When the recoil ejection of F from the surface of (110) surface of tungsten, initially bare, with 21.2 fluorine atoms added per square nanometer (F recoil perpendicular to and away from the surface, outermost site, 1 F–W surface bond, cell area 0.85 nm², 0 K) is calculated with r2SCAN molecular dynamics (remark: this method missed its lab check on differences between elements' cohesive energies), the threshold recoil energy E_th is 6.58 eV and the recoil-threshold to frozen-atom-removal energy ratio is 1.03.

We ran LAK with a full core hole on r2SCAN geometries on an O atom (neighbours Ga at 1.86 Å (which has 4 O), Ga at 1.89 Å (4 O), Ga at 1.89 Å (4 O)) in amorphous GaZnO_x (Ga/Zn = 1/1) (quenched, defect-free, sample ID 6, 1 eV broadening applied, energy calibrant: measured ZnO peak) (remark: such values missed their lab check; a learned potential made the glass) and found that its leading-edge position of the O K-edge XAS at σ_abs = 0.25 Mb is 533.08 eV, its centre of gravity of the oxygen K-edge X-ray absorption spectrum over 528–548 eV is 538.79 eV, its O K-edge XANES peak energy (peak 1 of 2) is 535.5 eV and its O K-edge XAS peak position (peak 2 of 2) is 538.0 eV.

When the (Ba_Hf + Vac_O) complex in baddeleyite-type hafnium dioxide (charge +1, spin 1/2, on the O site with 3 Hf at a mean 2.08 Å, about C1 symmetry, nucleus: Hf with 7 O at 2.06 to 2.25 Å, 3.39 Å from the atom with the most spin) is calculated with hybrid DFT (HSE06) (remark: this charge is never the stable one; the isotropic part lacks core polarization), the ¹⁷⁷Hf Fermi contact hyperfine interaction is -5.63 MHz and the dipolar ¹⁷⁷Hf hyperfine coupling constant T (A∥ = a_iso + 2T) is -0.13 MHz.

We ran hybrid DFT (HSE06) on interstitial H near the interface of amorphous Al2O3 on amorphous SiO2 (3.6 Å into the amorphous SiO2 from interface 1, bonded to 1 O at charge +1, bonded to 1 Si at charge -1, Fermi level at the VBM of amorphous Al2O3, against H2 molecules) (remark: one site in one model; not checked against measurements) and found that its ΔE_f, charge state 0 is 2.29 eV.